Calculated properties

| Crystal | Space group | System | Theory | Remark | Result |
|---|---|---|---|---|---|
| monoclinic Mg$_3$Al$_2$SiO$_8$ | Cm | - | MACE-MPA-0+D3(BJ) (machine-learned potential) | - | Debye temperature Θ$_D$ from the average sound velocity 655.2 K |
| Mg2LaPt2 | I4/mmm | Au substituting for Pt, 1 in 10 | DFT (r2SCAN) | - | unit cell dimension a 4.131 Å; lattice parameter c 12.48 Å; average distance from the dopant site to its 5 nearest neighbors 2.745 Å; atomic volume change ΔΩ/Ω$_0$ 0.782 % |
| monoclinic Sn$_2$Si$_3$C$_2$Ge$_3$ | C2 | Ga-for-Sn substitution, 1 out of 6 | DFT (r2SCAN) | - | unit cell dimension a 11.32 Å; b-axis length 5.250 Å; lattice parameter c 8.175 Å; average distance from the dopant site to its nearest neighbor 2.084 Å; atomic volume change ΔΩ/Ω$_0$ -1.497 % |
| Ba4Ta2O9 | P63/m | Bi substituting for Ba (site 3 of 3), 1 in 8 | hybrid DFT (HSE06) | - | theoretical max. energy gap near E$_F$ 1.931 eV; theoretical E$_{gap}$ (HOMO-LUMO) 1.574 eV; total spin magnetic moment of the cell 1 Bohr magnetons; largest single-site spin moment (m$_{max}$) 0.435 Bohr magnetons |
| Re<sub>2</sub>SeTe<sub>3</sub> | No. 2 | neutral Se vacancy (VSe), relative to the pure elements, supercell of 36 atoms | r2SCAN+rVV10 | - | energy of formation 3.73 eV |
| hexagonal VGe$_2$ | P6$_2$22 | (11$\bar{2}$0) surface, film 6.3 angstroms in thickness | DFT (PBEsol) | - | E$_{surf}$ 1.55 J/m^2 |
| tetragonal MoRu$_2$Ni | P4/mmm | neutral Mo antisite on the Ni site, 32-site supercell | AM05 | - | mean density of states in a window of roughly ±0.4 eV centred on E$_F$ 0.845 states/eV per atom |
| monoclinic Ag$_8$Zn$_2$Ga | C2/m | - | DFT (LDA) | doubtful: it includes the strain energy of another functional's geometry | formation enthalpy -0.03 eV atom⁻¹ |
| YAP (YAlO$_3$) | - | Cr-for-Al substitution, 1 out of 8 | DD-PBE0 | - | theoretical max. energy gap near E$_F$ 6.557 eV; theoretical E$_{gap}$ (HOMO-LUMO) 6.557 eV; total spin magnetic moment of the cell 3 Bohr magnetons; largest single-site spin moment (m$_{max}$) 2.545 Bohr magnetons |
| monoclinic SrTa$_2$O$_6$ | C2/m | - | MACE-MPA-0 (machine-learned potential) | - | formation enthalpy -3.18 eV atom⁻¹ |
| orthorhombic Nb$_{13}$W$_3$ | Amm2 | neutral Nb vacancy defect (site 2 of 7), niobium-rich, 32 atoms/cell | hybrid DFT (HSE06) | doubtful: it includes the strain energy of another functional's geometry | energy of formation 3.12 eV |
| hexagonal Zr$_4$SiC$_2$P | P$\bar{6}$m2 | - | PET-OMat-S (machine-learned potential) | - | cell volume per atom 16.1 Å³/atom |
| monoclinic TaSn$_2$S$_6$ | C2/m | two-dimensional (2D) nanosheet, 2 ML | BEEF-vdW | - | theoretical bandgap energy 0.00 eV |
| monoclinic RuBi$_2$O$_6$ | C2/m | Se-for-Bi substitution (8-fold site), 1 out of 8 | BEEF-vdW | - | mean density of states in a window of roughly ±0.4 eV centred on E$_F$ 0.408 states/eV per atom |
| rhombohedral Sn$_2$O$_3$ | R$\bar{3}$ | - | LAK | doubtful: it includes the strain energy of another functional's geometry | formation enthalpy -1.73 eV atom⁻¹ |
| Zr3GaN | Cmcm | (110) surface, 12.9 Å film | DFT (PBEsol) | - | electron work function 3.36 eV |